DFT results

A substitutional Tl impurity at the In site in Ba₃In₂Pd₇ [C2/m, monoclinic] (sublattice concentration 1/6) was studied in DFT (PBEsol), where its unit cell dimension a equals 10.03 Å, its b equals 5.776 Å, its lattice constant c equals 9.376 Å, its mean distance between the dopant and its 6 nearest neighbours equals 2.749 Å and its change in average atomic volume equals 0.277 %.
Mo₄Ti [R-3m, rhombohedral] was studied in optB86b-vdW, where its density of states within about 0.2 eV of the Fermi energy equals 0.558 states/eV per atom.
Within r2SCAN meta-GGA, a neutral Mg-on-Cu antisite in Mg7CuO8 [P4/mmm] (64-atom cell) is found to have a density of states within about 0.4 eV of the Fermi energy of 0.147 states/eV per atom.
ReMoAu10 [Imm2] was studied in r2SCAN meta-GGA, where its V/N equals 17.1 A^3/atom.